{"formula": "amorphous SiO2 with 4.1 OH per nm²", "case": "band of the O-H stretch of OH bonded to Si (2 modes per cell) at the reacting site before the step O-H* + SiPh(OMe)3 → O-SiPh(OMe)2* + MeOH, 1.5 nm² cell", "xc": "rev-vdW-DF2", "remark": "not checked against measurements; one small patch, and a learned potential made the glass", "infrared intensity (per cell, field normal to the surface) [km/mol]": 61}
{"formula": "adsorbate-free Si(001)-(2x1)", "case": "band of the wag of AsH2 bonded to Si (one mode per cell) at the reacting site after the step AsH3(g) → AsH2* + H* (at the two atoms of one dimer (bare Si and bare Ge)), 2.4 nm² surface cell", "xc": "rev-vdW-DF2", "remark": "not checked against measurements; the product may have lower forms", "infrared intensity (per cell, field normal to the surface) [km/mol]": 5.4}